DFT results

PBEsol predicts that TaRhPtZn in #119 has an electronic density of states near the Fermi level (within about 0.2 eV) of 0.345 states/eV per atom and an average band velocity magnitude at E_F of 3.334 10⁵ m/s.